Computed values

periclase (MgO), vacancy on O's site, neutral, 1e20 defects/cm³ / PBEsol (partly with r²SCAN force constants) + T-matrix and Boltzmann transport (remark: the same calculation in r2SCAN missed its lab check; the change in the bonds probably reaches beyond the atoms calculated; a lower structure may have been missed; this charge state may not be the stable one) / reduction in lattice thermal conductivity at 300 K 7.6 % / thermal resistivity increment ΔW (300 K) 1.5 m K/kW
low-density a-InGaZnO4 (ρ = 4.75 g/cm³), O atom (bonded to 2 Ga and 1 Zn; 3.03 Å from the defect) at interstitial H (charge -1; as H on metal; nearest metals In at 1.7 Å, Ga at 2.8 Å, Ga at 3.5 Å and Zn at 3.7 Å) / DFT-r2SCAN (remark: such values missed their lab check; a learned potential made the glass; usually not the lowest form at this charge) / ¹⁷O NMR quadrupolar coupling parameter C_Q 5.91 MHz / ηQ 0.87
freestanding ZrO2 membrane with (001) faces and 2 cation layers, derived from the tetragonal P42/nmc polymorph, indexed on a 3.6 × 3.6 × 5.2 Å cell, with 2 × (O replaced by 2 F) on each face per 26 Å² cell / r²SCAN+rVV10 (remark: not checked against measurements; the film left that phase as it relaxed, and what it became depends on the search) / area-normalized excess energy ΔE/2A (average of both faces, relative to the crystal and free HF and H2O at 0 K) -1.356 J m⁻² / energy above the monoclinic bulk (space group P21/c), with HF and H2O referenced to the free molecules at 0 K -1032.8 meV per cation / surface reaction energy for HF on the bare film, per O swapped for 2 F with H2O eliminated (negative if downhill) -2.325 eV / magnitude of the vacuum-level step across the film 0.00 eV
first intermediate on the reaction profile for In-As bond breaking in water with HBr as the etchant (InAs represented by the InCl2(H2O)-AsH2 cluster), 3 further explicit waters, etchant at 1 mol/L, its parts already together, a path on which the metal first binds the new group; at this point: with the bond whole and a new group other than water on the metal / ωB97M-V/SMD//B3LYP-D4 / Wiberg bond index of the In–As bond to the leaving group 0.93 / partial charge on the central In from IAO population analysis 0.85 e / IAO partial charge of the leaving arsenic atom -0.13 e / Wiberg bond index of the newly formed In–Br bond 0.72
cubic Sc2O3 [Ia-3], Li migration by the interstitial mechanism, path: the lowest for long-range travel, charge +1 / DFT-HSE06 (remark: not checked against measurements) / Em 0.56 eV
substitutional defect Nb_S in an unsupported 2H-WS2 sheet one monolayer thick / DFT-HSE06 (remark: such sites, shapes and spins missed their lab check) / net spin magnetic moment (q = +1) 0.0 Bohr magnetons / shortest Nb–W interatomic distance at charge +1 2.57 Å / Bader charge on Nb (q = +1) 1.00 e / net spin magnetic moment (q = 0) 1 Bohr magnetons / shortest Nb–W interatomic distance at charge 0 2.64 Å / Bader charge on Nb (q = 0) 0.92 e
P21/c ZrO2 with 6.25% of the cations replaced by Li, charge-balanced by O vacancies at 4.69% site concentration, stress-free, one quasi-random Zr30Li2O61 cell / DFT-r2SCAN / mean static dielectric constant at fixed strain 19.1 / lowest principal low-frequency permittivity at constant strain, electronic plus ionic 16.6 / intermediate principal static dielectric constant (strain-clamped) 20.0 / highest principal static relative permittivity at constant strain 20.8
gas-phase dissociation BHMe2 → BMe2 + H / CCSD(T)//ωB97X-D3(BJ) (remark: not checked against measurements) / ΔE_diss(0 K) 4.42 eV
gas-phase reaction VCl3Br → VCl3 + Br / ωB97M-V//PBE0-D3(BJ) (remark: unsure, as CCSD(T) disagrees) / bond strength as the dissociation enthalpy at T = 298 K 201.2 kJ/mol / Gibbs energy change on reaction at 298 K and 1 bar 162 kJ/mol / Gibbs energy change on reaction at 500 K and 1 bar 135 kJ/mol / Gibbs energy change on reaction at 700 K and 1 bar 108 kJ/mol
amorphous In-Ga mixed oxide with a molar In-to-Ga ratio of 2:1, O atom (bonded to 2 In and 1 Ga; 3.59 Å from the defect) at interstitial H (charge -1; as H on metal; nearest metals In at 1.9 Å, In at 1.9 Å, Ga at 2.5 Å, Ga at 2.6 Å and In at 3.2 Å) / HSE06 on r²SCAN geometries (remark: such values missed their lab check; a learned potential made the glass; usually not the lowest form at this charge; includes a lasting rearrangement of the glass) / ¹⁷O NMR quadrupolar coupling parameter C_Q 4.77 MHz
OH-terminated amorphous HfO2 (6.7 OH nm⁻²), methoxo(methyl)bis(methylcyclopentadienyl)hafnium adsorbed on a full inhibitor layer of butanethiol (bound by BuSH + OH* → C4H9S* + H2O; 3.3 per nm²), less one molecule per cell,, 1.19 nm² cell, gas at 10 Pa / transition-state theory on r²SCAN+rVV10 (remark: not checked against measurements; one patch of a glass that a learned potential made; with estimated vibrations) / log10 of the equilibrium fractional coverage of the molecular (non-dissociated) precursor state at 250 °C, ignoring its reactions -7.0
CHCC* → CH* + C2* on Ni-terminated δ-Ni2Si(100) (b < a < c) / rev-vdW-DF2 / breaking C–C bond length in the transition state 2.07 Å / ν‡ (magnitude of the imaginary frequency, fixed slab) 293 1/cm / net QTAIM charge on the adsorbate in the transition state -2.05 e / E_ZPE(TS) − E_ZPE(IS) -0.07 eV
gas-phase reaction Al(C2H5)2Br → AlH(C2H5)Br + C2H4 / r²SCAN-D4//PBE0-D3(BJ) (remark: the same calculation in ωB97M-V missed its lab check on main-group barriers; the saddle lies below the separated products) / single-step activation enthalpy at 298 K 120.5 kJ/mol
SiC [P63mc], stacking fault (1,2) on (0001), 4H polytype, Zhdanov numbers counted towards the Si face / PBEsol on r²SCAN geometries (remark: not checked against measurements) / fault energy per unit area 14.5 mJ/m²
gaseous W(NH2)6 / PBE0-D3(BJ) / dipole moment 0.00 D / energy of the highest-lying occupied molecular orbital -6.32 eV / theoretical H-L gap 5.04 eV / zero-point energy (ZPE) 416.3 kJ/mol / S°(298 K) 408 J/(mol K) / wavenumber of the strongest IR-active mode in the harmonic approximation 507 1/cm
α-Si3N4 [P31c], Au_i defect, with the pure elements as reservoirs / rev-vdW-DF2 with HSE06 band edges (remark: a lower state may be missing; not checked against measurements) / formation energy with the Fermi level at midgap 3.85 eV / favoured charge state with the Fermi energy at the middle of the band gap 1 e
CH3C* → CH3* + C* on Si-terminated NiSi2(111) / r²SCAN+rVV10//rev-vdW-DF2 (remark: not checked against measurements) / reaction energy with each species adsorbed separately 0.47 eV
bare TiSi2 (C54) (001), reaction HfCl4 → HfCl3* + Cl* at a full inhibitor layer of butanethiol (bound by BuSH → C4H9S* + H*; 5.1 per nm²), 1.57 nm² cell / r²SCAN+rVV10 (remark: an unconfirmed saddle; the inhibitors move aside, over an unknown barrier; the slab has a lower form) / q_Bader of the reacting Hf atom at the transition state 2.22 e / q_Bader of the reacting Cl atom at the transition state -0.68 e
freestanding (010)-oriented monoclinic Hf0.5Zr0.5O2 (P21/c) thin film with a thickness of 6 cation layers, Hf and Zr in alternate planes, with 1 × (O added as a peroxide) on each face per 27 Å² cell / r²SCAN+rVV10 (remark: not checked against measurements; the k-mesh can miss a band edge) / ionisation energy (mean of both faces) 8.00 eV / EA (average of both surfaces) 4.04 eV / theoretical bandgap energy (counting any surface states) 4.0 eV
Si0.5Ge0.5(100), with OH on each dimer's Si and H on its Ge, on alternate sides of the row, reaction Ge-H* + SiMe3(NMe2) → Ge-SiMe3* + HNMe2 (SiMe3(NMe2) = (dimethylamino)trimethylsilane), 1.22 nm² cell, gas at 10 Pa / transition-state theory on optB88-vdW//r²SCAN+rVV10 (remark: r2SCAN+rVV10 missed its lab check on sticking probabilities; one random arrangement of the alloy; with estimated vibrations) / log10 of the rate constant from the adsorbed state in s⁻¹ at 250 °C -0.4
bare Mo(110) slab, reaction Ru(tmm)(CO)3 → Ru(tmm)(CO)3* (between the inhibitors; Ru(tmm)(CO)3 = tricarbonyl(trimethylenemethane)ruthenium) at a full inhibitor layer of ethanol (bound by EtOH → C2H5O* + ½ H2; 5.9 per nm²), 1.54 nm² cell, gas at 10 Pa / transition-state theory on optB88-vdW//r²SCAN+rVV10 (remark: not checked against measurements; from a constrained structure, not a true saddle; the inhibitors move aside, over an unknown barrier; the top may be a constrained point on the way into the layer; with estimated vibrations) / log10 of the rate constant from the adsorbed state in s⁻¹ at 250 °C -1.3
Zn(Me-amd)(C2H5) adsorbed on Ni(111), Me-amd: N,N'-dimethylacetamidinate / detailed balance with unit sticking on rev-vdW-DF2 (remark: this method missed its lab check on binding energies; some starts fell apart, so it may be short-lived) / log10(k_des/s⁻¹) at 200 °C -5.7 / log10(k_des/s⁻¹) at 300 °C -1.1 / log10(k_des/s⁻¹) at 400 °C 2.1
amorphous SiO2 with a surface F coverage of 4.1 nm⁻², etch step (*O)2SiF2 + CF4(g) → (*O)SiF3 + *OCF3 (CF4 breaking the Si-O back bond), at the Si that starts bonded to F at 1.56, F at 1.58, O at 1.60 and O at 1.61 Å, whose 1.61 Å bond breaks, 1.45 nm² cell / r²SCAN+rVV10 (remark: one edge is a state of the slab's back; one patch of a glass that a learned potential made; one site of one small amorphous model; the surface is metastable, as it has a lower form) / pre-reaction highest occupied energy level of the slab with respect to vacuum -8.84 eV / lowest unoccupied level of the slab relative to the vacuum level before reaction -2.35 eV
amorphous multicomponent oxide with In, Ga and Zn cations in a mole ratio of 5:1:3, O atom (neighbours Zn at 1.99 Å (which has 4 O), In at 2.13 Å (6 O), In at 2.21 Å (5 O), In at 2.31 Å (6 O)), defect-free, quenched sample 2, 1 eV broadening, energy scale calibrated to ZnO's measured peak / LAK with a full core hole on r²SCAN geometries (remark: such values missed their lab check; a learned potential made the glass) / O K-edge XANES onset energy at σ = 0.25 Mb 531.37 eV / centre of gravity of the oxygen K-edge X-ray absorption spectrum over 528–548 eV 538.32 eV / position of the 1st of 2 absorption peaks at the O K edge 533.7 eV / absorption peak position E_peak at the O K edge (peak 2 of 2) 537.3 eV